formula & symmetry & system & functional & remark & integrated spin density summed over all Hf sites [electrons] & integrated spin density summed over all N sites [electrons] & integrated spin density summed over all O sites [electrons] & integrated spin density summed over all Zr sites [electrons] \\
\hline
monoclinic HfO$_{2}$ & P2$_{1}$/c & Zr–N defect pair ($\mathrm{Zr_{Hf}}$–$\mathrm{N_{i}}$), defect charge 0, electron spin 1/2, point symmetry ~C1 & PBEsol on HSE06 geometries & this charge is never the stable one & 0.00 & 0.62 & 0.37 & 0.01 \\